With r2SCAN meta-GGA, we obtain for U<sub>2</sub>NBiTe<sub>2</sub> (space group P-4m2) an electronic density of states near the Fermi level (within about 0.2 eV) of 0.826 states/eV per atom, a spin polarization near E<sub>F</sub> of 73.91 % and a largest atomic spin magnetic moment of 2.619 μB.